crystal	symmetry	system	functional	remark	result
a free-standing (011) film of 8 cation layers cut from polar orthorhombic (Pca21) HfO2	-	polar axis c, with 1 × (O replaced by N on the positive face and O replaced by F on the negative face) per 37 Å² cell	HSE06 on r2SCAN+rVV10 geometries	this method missed its lab check; the k-mesh can miss a band edge	ionization energy from the bulk VBM at the positive polar surface 7.17 eV; E_vac − E_VBM(bulk) at the negative polar surface 7.32 eV
a-InGaZnO4 (low density, 4.75 g/cc)	-	In atom (neighbours O at 2.04, 2.09, 2.09 and 2.52 Å; H at 1.75 Å; nearest metal Zn at 3.05 Å; 1.75 Å from the defect) at an O vacancy holding two H (charge 0; as two H on metals; the missing O was bonded to 1 In, 1 Ga and 1 Zn; nearest metals Ga at 2.0 Å, Zn at 2.2 Å, In at 2.2 Å, Ga at 3.0 Å and Zn at 3.7 Å)	HSE06 on r2SCAN geometries	such values missed their lab check, which had only other elements; a learned potential made the glass	nuclear quadrupole interaction constant C_Q(¹¹⁵In) -299 MHz; EFG asymmetry parameter η 0.60
fluorinated β-Ga2O3(010), with 11.6 F per nm²	-	reaction Ga(dmae)* + 2 F* → Ga vacancy + GaF2(dmae)(g) (dmae = 2-dimethylaminoethoxide) at a top Ga atom (originally bonded to 3 F and 2 O), 1.37 nm² cell	r2SCAN+rVV10	not checked against measurements; the surface is metastable, as it has a lower form	energy to desorb the etch product 5.53 eV
amorphous InGaZnO_x (In/Ga/Zn molar ratio 2/3/1)	-	Ga atom (bonded to 4 O; 3.94 Å from the defect) at interstitial H (charge +1; as a hydroxyl; nearest metals Ga at 2.4 Å, In at 2.4 Å, Zn at 2.5 Å, Ga at 2.6 Å and Ga at 2.9 Å)	r²SCAN	such values missed their lab check; a learned potential made the glass	C_Q (e²qQ/h) of ⁷¹Ga -14.3 MHz; EFG asymmetry parameter η 0.27
Al(NMe2)3 adsorbed on hydroxylated monoclinic ZrO2(-111), with 4.5 bridging OH per nm²	-	coverage 0.75 per nm², intact	r2SCAN+rVV10	a bond of the surface opens	net QTAIM charge of the adsorbate 0.21 e; VL shift upon adsorption 0.19 eV
bare Si(100), with buckled dimers (p(2×2))	-	surface Si atom (bonded to 3 Si, and to O of the adsorbate; 0.3 Å below the adsorbate-free surface's top heavy atom; one of 2 alike) beside reacted H2O2 (split into 2 × OH (on Si)), coverage 0.85 per nm²	r2SCAN on r2SCAN+rVV10 geometries	other products may be lower	net Bader charge of the silicon atom in the ground state 0.87 e; Q_Bader of Si (final state, incl. core-hole charge) -0.28 e; spread of initial-state Si 2p3/2 binding-energy shifts over like sites (maximum minus minimum) 0.19 eV
isolated Fe⁰–Sn⁰ atom pair	-	lowest electronic state found, relative to the separate atoms	scalar-relativistic Hartree-Fock	not checked against measurements	pair potential V(r) at r = 1.3 Å 48.08 eV; pair potential V(r) at r = 1.4 Å 31.82 eV; pair potential V(r) at r = 1.5 Å 21.41 eV; pair potential V(r) at r = 1.6 Å 14.65 eV; pair potential V(r) at r = 1.8 Å 6.715 eV; pair potential V(r) at r = 2 Å 2.631 eV
reaction of the HF2⁻ anion with Ge(OH)3–SiH3 (model compound for SiGe) that cleaves the Ge–Si linkage in water	-	3 further explicit waters, etchant at 1 mol/L, associative path	ωB97M-V/SMD//B3LYP-D4	this method missed its lab check; ωB97M-V's barriers for Ge and SiGe are far above those from measured etch rates	Gibbs free energy of activation ΔG‡ at 25 °C for the greatest climb from the reactants or any previously reached minimum 161.7 kJ mol⁻¹; log10 of the pseudo-first-order Eyring rate constant per bond in s⁻¹ at 25 °C and 1 mol/L etchant -15.5; log_10 of the second-order transition-state theory rate constant per bond in M⁻¹ s⁻¹ (25 °C, dilute limit) -15.5
O⁻ + TaI⁺ ion-pair channel of gas-phase TaOI under electron impact	-	-	CCSD(T)//ωB97X-D3(BJ)	not checked against measurements; a ground state's spin is unsure	0 K thermochemical limit for the reaction 13.89 eV
polar orthorhombic (Pca21) Hf0.5Zr0.5O2 with Pb on 3.12% of the cation sites and compensating vacancies on 1.56% of the O sites	-	stress-free, one quasi-random Zr16Hf15PbO63 cell, uniform polarization reversal with the polar and spacer layers swapping roles	r2SCAN+rVV10	not checked against measurements; another path to the same state is lower	activation barrier for ferroelectric switching 99.3 meV per formula unit
AlN(10-10)-supported Bi_3 cluster (bare support)	-	lowest form found, unreacted with the surface	rev-vdW-DF2	the same calculation in r2SCAN+rVV10 missed its lab check	E_b = [n E_adatom/slab − E_cluster/slab − (n − 1) E_slab]/n 0.69 eV; energy to remove one atom from the cluster as an isolated adatom 0.63 eV; mean adsorption energy per atom relative to free atoms (positive = exothermic) 2.88 eV
isolated N⁰–P⁰ atom pair	-	lowest electronic state found, relative to the separate atoms	scalar-relativistic ωB97M-V	not checked against measurements	pair potential V(r) at r = 0.8 Å 67.28 eV; pair potential V(r) at r = 0.9 Å 35.70 eV; pair potential V(r) at r = 1 Å 16.13 eV; pair potential V(r) at r = 1.1 Å 4.683 eV; pair potential V(r) at r = 1.2 Å -1.668 eV; pair potential V(r) at r = 1.3 Å -4.886 eV
titanium-doped o-HfO2 (Pbcn), dopant content 3.12% of cation sites	-	stress-free, one quasi-random Hf31TiO64 cell	HSE06 on r2SCAN+rVV10 geometries	not checked against measurements	total energy relative to the ferroelectric orthorhombic phase (Pca21) -14.5 meV per formula unit
bare Co(0001) surface	-	C atom (in C4H10Ga; bonded to 3 H and C; one of 2 alike) of reacted GaEt3 (split into C4H10Ga (on Co) and C2H5 (on Co)), coverage 1.19 per nm²	RPBE ΔSCF on r2SCAN+rVV10 geometries	its lab check passed, but had no case like this; other products may be lower	E_B(C 1s) (E_F = 0, calibrated to one experimental line) 284.44 eV
OH/H2O-terminated GaN(0001) (3:1, one ligand on every top Ga) after HCl adsorption at 1.9 nm⁻²	-	removal of one surface atom as NH3(g), 1.05 nm² cell	HSE06//r2SCAN+rVV10	not checked against measurements; a rebuilt layer, which a real surface needn't reach; an upper bound; the polar slab has an unscreened field; the starting surface has a lower form	lowest-energy removal cost among the sites examined, any ligands taken off the surface 0.94 eV
the gas-phase dissociative ionization e⁻ + Ir(CNMe) → Ir⁺ + CNMe + 2 e⁻	-	CNMe: methyl isocyanide	ωB97M-V//ωB97X-D3(BJ)	not checked against measurements; a ground state's spin is unsure	0 K thermochemical limit for the reaction 11.38 eV
SiHF(a) → SiF(a) + H(a) on the Si-terminated (111) face of NiSi2	-	-	r2SCAN+rVV10//rev-vdW-DF2	the same calculation in rev-vdW-DF2 missed its lab check	activation energy from the adsorbed reactant 0.39 eV
electron-impact dissociative attachment of GaFBr gas forming GaF and Br⁻	-	-	r2SCAN-D4//ωB97X-D3(BJ)	not checked against measurements	0 K thermochemical limit for the reaction -1.74 eV
one Rh atom dissolved in the fluorosilicate dielectric (SiOF) with 7% F	-	charge -1, Fermi level at mid-gap, mean over cells' lowest sites	r²SCAN	not checked against measurements; the glass is a bond-switching model	formation energy in the Rh-rich limit (bulk Rh reference) 5.62 eV; E_sol vs. isolated Rh atom 0.22 eV
alpha-stannous oxide	-	interstitial Ti (Ti_i), in the growth that favours it most, with chemical potentials relative to the elements of -4.3 eV for Ti	r2SCAN+rVV10 with HSE06 band edges	an unsure finite-size correction; a lower state may be missing; not checked against measurements	energy of formation for net charge +2 with the electron chemical potential at the VBM 4.15 eV; energy of formation for net charge +1 with the electron chemical potential at the VBM 4.29 eV; energy of defect formation with the Fermi level at the gap centre 4.42 eV
isolated V⁰–Ta⁰ atom pair	-	lowest electronic state found, relative to the separate atoms	scalar-relativistic CCSD(T)	not checked against measurements; lacks spin-orbit coupling, which matters here	pair potential V(r) at r = 1.1 Å 71.15 eV; pair potential V(r) at r = 1.2 Å 40.96 eV; pair potential V(r) at r = 1.3 Å 22.51 eV; pair potential V(r) at r = 1.4 Å 11.47 eV; pair potential V(r) at r = 1.6 Å 1.237 eV
gaseous SbClBr2	-	name: dibromochloroantimony	ωB97M-V//ωB97X-D3(BJ)	not checked against measurements	vertical ionization potential 10.13 eV; adiabatic IE 9.95 eV; vertical electron affinity EA_v 0.60 eV; adiabatic electron affinity (AEA) 2.02 eV; vertical detachment energy of the anion 3.80 eV
cubic cobalt monosilicide (CoSi)	P2_13	substitutional Ni impurity at the Si site (Ni_Si)	GGA-PBEsol	not checked against measurements; it's magnetic in only some functionals	relative formation energy of Ni (most stable site = 0) under extreme Co-rich conditions, at which a native defect forms at no energy cost 0.00 eV; relative formation energy of Ni (most stable site = 0) under extreme Si-rich conditions, at which a native defect forms at no energy cost 3.59 eV; formation energy above that of the most favorable Ni site, for chemical potentials at the middle of their allowed range 1.55 eV
β-silicon nitride	P6_3/m	substitutional Se impurity at the N site (Se_N), on the N site with 3 Si neighbours at a mean 1.73 Å, net spin 1 μB at charge +2 and 0 μB at charge +1, in a metastable form at charge +1	r²SCAN	one charge would lose its carrier to a band	mass-weighted atomic displacement between the relaxed +2 and +1 charge states 1.11 amu^½ Å; maximum displacement of any atom between the q = +2 and q = +1 geometries 0.14 Å